Computed values

Sc₂SnSe (space group #166) / DFT-LDA / lowest zone-centre optic mode frequency (negative when imaginary) 117.7 1/cm
Cu2InAlTe2Se2 (space group P1) / PET-OMAD-S (machine-learned potential) / bulk modulus B 57 GPa
2H-niobium(IV) sulfide, biaxial ε∥ = +1.2%, (0001) plane / rVV10 / DOS near EF (about ±0.2 eV) 1.010 states/eV per atom / energy difference ΔE with respect to the unstrained lattice 4.056 meV per atom / average in-plane stress (σxx + σyy)/2 (tensile > 0) 2.576 GPa
CsCl-type titanium monoaluminide / HSEsol / average volume per atom 15 Å3/atom
Nb2IrZn (space group P4/mmm) / N12 / DOS near EF (about ±0.2 eV) 0.790 states/eV per atom / average electron speed at the Fermi level 4.331 10⁵ m/s / unscreened plasma energy averaged over polarisation directions 5.782 eV / ωp (basal plane) 6.401 eV / intraband plasma energy for polarisation parallel to the c axis 4.284 eV / ρ0λ averaged over transport directions 7.787 10⁻¹⁶ Ω m²
TiPtNiZn (space group I-4m2) / MACE-MPA-0 (machine-learned potential) / lowest zone-centre optic mode frequency (negative when imaginary) 118.1 1/cm
WMoRhCu (space group #47) / HSE06 hybrid DFT / lowest zone-centre optic mode frequency (negative when imaginary) 130.8 1/cm
AlGeSb (space group R-3m) / DFT (PBEsol) / enthalpy of formation 0.1 eV/atom
Ni₄InGe₃ (space group #229) / r2SCAN meta-GGA / enthalpy of formation 0.0 eV/atom
ScSbO₄ (space group #12) / HSE06+BSE / binding energy of the first direct exciton 0.996 eV / energy of the first bright exciton 4.168 eV / index of refraction at 589 nm (excitons included) 1.924
RuPtCuAl₃ (space group #38) / HSE06 hybrid DFT / average volume per atom 14 Å3/atom
SrCuBiTe₃ (space group #11), in the BaCuBiTe₃ lattice / HSE06 hybrid DFT / calculated minimum direct band gap 1.260 eV
ordered Sn₀.₁₂₅Si₀.₈₇₅ (space group #6) / MS-B86bl / calculated minimum direct band gap 0.374 eV
BSi₂As (space group #122), biaxial ε∥ = -1.5%, (001) plane / HSE06 hybrid DFT / calculated minimum direct band gap 0.645 eV / energy difference ΔE with respect to the unstrained lattice 5.663 meV per atom / average in-plane stress (σxx + σyy)/2 (tensile > 0) -3.804 GPa
HfGeO4 (space group Pmmm) / DFT-LDA / electron effective mass m* 0.28 m_0
ordered SrAgP₀.₅As₀.₅ (space group #187), pressure: 4 GPa / optB86b-vdW / average volume per atom 22 Å3/atom
WV₃N₄ (space group #25), in the WMo₃N₄ lattice / r2SCAN meta-GGA / electron-phonon resistivity at 300 K 26 micro-ohm cm
Ca₂Cu (space group #139) / SCAN / calculated Eg 0.0 eV
ordered Cd₀.₂₅Hg₀.₂₅Zn₀.₅Se (space group #38) / PET-OMat-S (machine-learned potential) / enthalpy of formation -0.5 eV/atom
TaRuP (space group #216) / r2SCAN meta-GGA / density 10.52 g/cm3 / mean NN distance 2.523 Å / lattice constant a 5.826 Å / mean distance between the phosphorus site and the 4 closest atoms 2.523 Å
ordered Sn₀.₅Si₀.₅PbO₄ (space group #12) / HSE06 hybrid DFT / calculated Eg 1.6 eV
In₂Ga₂BAs₅ (space group #119), uniaxially strained by +4.5% along [110] / r2SCAN meta-GGA / average volume per atom 23 Å3/atom
TiTaMo₂ (space group #216) / PET-OMat-S (machine-learned potential) / Hill-averaged shear modulus GH 32.52 GPa / VRH-averaged elastic modulus E 92.37 GPa / C11 253.0 GPa / C12 163.2 GPa / C44 26.14 GPa / Hill-averaged Poisson ratio 0.420
NiCuSb₂ (space group #164) / DFT (PBEsol) / bulk modulus B 109 GPa